MnFe (space group P-6m2), (11-20) surface, 7.3 Å film; PBEsol (remark: doubtful); average nearest-neighbour interatomic distance 2.368 angstrom; distance between the top and bottom atomic planes of the slab 6.248 angstrom; min. internuclear distance 2.340 angstrom
LaPdAuGe2, (100) film, about 9 Å thick (on the ordered crystal's own axes), with Cu for the outermost Au; BLYP; work function φ 3.4 eV